DFT results

Calculations on the (112) facet of Au2BaSn2 in P4/nmm, tetragonal with the study of adsorption in HSE06 (starting from r²SCAN's structures) yield a ΔE_ads(COOH) at the HSE06 level of -0.96 eV, a ΔE_ad(COOH) − ΔE_ad(HCOO) from hybrid DFT (HSE06) of 0.87 eV and a ΔE_ads(HCOO) at the HSE06 level of -1.83 eV.
Calculations on La3Ni2Si2 in Immm, orthorhombic with r2SCAN meta-GGA yield a magnetic moment per atom of 0.00 μB/atom.
With HSE06 hybrid DFT, we obtain for AlBeC3ScSi in P6_3mc, hexagonal a calculated band gap of 0.67 eV.
With r²SCAN+rVV10, we obtain for Bi2Nb5O4 in I4/mmm, tetragonal a shear elastic modulus of 48 GPa and an elastic modulus of 120 GPa.
Calculations on the (10-11) facet of B2CoPt2 in R-3m, rhombohedral with r2SCAN meta-GGA yield an E_surf of 0.79 J m⁻².
With r2SCAN meta-GGA, we obtain for the (001) facet of Ba4Cu5La2O14Ti in P4/mmm, tetragonal an E_surf of 0.73 J m⁻².
Calculations on NbOs2Ta2 in I4/mmm, tetragonal with r2SCAN meta-GGA yield a formation energy from the elements of -0.27 eV/atom.
Calculations on the (110) facet of AsO6Sb3 in P-1, triclinic (against: water) with r²SCAN+rVV10 yield an ionization potential (semilocal DFT) of 5.37 eV and an electron affinity at the semilocal level of 2.80 eV.